Formula	System	Functional	Shortest Pt–Ga separation, defect charge 0 [Å]
gallium antimonide	interstitial Pt atom	DD-RSH-CAM	2.53